crystal	space group	theory	formation energy per atom [eV/atom]
KSnP	R3m	RPA@r2SCAN	-0.44